formula; space group; system; method; remark; result
CsRbIn2Cl6; Cm; -; DFT (r2SCAN); -; elastic Debye temperature 117.7 K
Mg2Cd2HgTe5; R3m; -1.2% biaxial strain in the (0001) plane; hybrid DFT (HSE06); -; strain normal to the (0001) plane 0.954 %
MoV2C2; R-3m, no. 166; -; PET-MAD-S 1.6 (machine-learned potential); -; "elastic constant C44 126.2 GPa; Poisson's ratio (Hill average) 0.232; longitudinal speed of sound in a polycrystal 8.102 km/s; transverse speed of sound in a polycrystal 4.784 km/s; elastic Debye temperature 718.9 K"
half-Heusler HfCoBi; F-43m, no. 216; -; B3PW91; -; calculated smallest direct gap 2.337 eV
Nb2Pb; I4/mmm, no. 139; -; DFT (LDA); -; volume 19 Å³ per atom
TaNbW8Mo2; Cm, no. 8; -; DFT (r2SCAN); -; "mean distance from Nb to its 8 nearest neighbours 2.771 Å; mean distance from Ta to its 8 nearest neighbours 2.772 Å"
Hf2TiN; Immm, no. 71; -; PET-OMat-S (machine-learned potential); -; bulk modulus 141 GPa
Ti2ZnAl3; Cmmm, no. 65; -; PET-OMat-S (machine-learned potential); -; volume 16 Å³ per atom
Al4PAsSb2; I-42m, no. 121; -; DFT (PBEsol); doubtful; "mean electronic relative permittivity 10.73; long-wavelength refractive index (mean over directions) 3.276"
antiperovskite La3InO; Pm-3m; -; DFT (r2SCAN); -; "density of states within about 0.2 eV of the Fermi level 0.582 states/eV per atom; shear modulus (Hill average) 40.18 GPa; Young's modulus (Hill average) 101.2 GPa; elastic constant C11 128.0 GPa; elastic constant C12 41.48 GPa; elastic constant C44 38.26 GPa"
HfNbC2; R-3m, no. 166; +2% biaxial strain in the (11-20) plane; PBEsol+DMFT; -; "largest lasting moment of a d shell in the paramagnet 0.086 μB; largest instantaneous moment of a d shell 1.647 μB; mass enhancement of the quasiparticles 1.040"
Sr3AsClBr2; P4/mmm, no. 123; -; PET-MAD-S 1.6 (machine-learned potential); -; volume 34 Å³ per atom
Sc2TeSe; P-6m2, no. 187; +4.5% uniaxial strain along [0001], other dimensions held; DFT (r2SCAN); -; "mean distance to the nearest neighbour 2.859 Å; shortest distance from Se to its first shell of neighbours 2.821 Å; longest distance from Se to its first shell of neighbours 2.821 Å"
Au4Al3; I4/mmm, no. 139; +1.8% shear strain between [110] and [001]; DFT (PBEsol); -; "density of states within about 0.2 eV of the Fermi level 0.152 states/eV per atom; energy relative to the unstrained cell 0.754 meV/atom; shear stress 0.839 GPa"
Zn2OS; I-42d, no. 122; -3.6% biaxial strain in the (100) plane, other dimensions held; BEEF-vdW; -; "energy relative to the unstrained cell 28.40 meV/atom; mean in-plane stress, positive in tension -8.347 GPa"
CaCuO2; P4/mmm, no. 123; +1.5% uniaxial strain along [110], other dimensions held; DFT (r2SCAN); -; lowest optical phonon at the zone centre (negative if imaginary) 141.3 cm⁻¹